First-principles data

With r²SCAN, we obtain for vacancy-mediated indium diffusion in titanium aluminum nitride (Ti2AlN) [P63/mmc, #194] (substitutional on the Al site, paired with V_Al) a magnetic moment of In at the transition state of 0 Bohr magnetons, a saddle-point relaxation volume of 7.1 Å^3, a shortest In-Ti interatomic distance at the saddle point of 2.83 Å and a shortest In-Al interatomic distance at the saddle point of 2.99 Å.